Q: What does r²SCAN give for La3Mg2O9Ru (space group P2_1/c)?
A: The Ru–O nearest-neighbor distance is 1.95 Å, the Mg–O nearest-neighbor distance is 1.99 Å and the La–O nearest-neighbor distance is 2.32 Å.

Q: What does r2SCAN+rVV10 give for CaCl6GeNa2 (space group R3)?
A: The Ge–Cl nearest-neighbor distance is 2.66 Å, the Ca–Cl nearest-neighbor distance is 2.70 Å and the Na–Cl nearest-neighbor distance is 2.72 Å.